Formula  Symmetry  Theory  Computed VBM–CBM gap [eV]
La3YIn4S12  #6  DSH  2.83